Calculated properties

compound  space group  system  method  calculated band gap [eV]
ordered Sn0.5Si0.5Se2  C2  -3% biaxial strain in the (010) plane  DFT (PBE)  0.9
SnSi2O6  C222  at 2.5 GPa  HSE06@PBE  5.3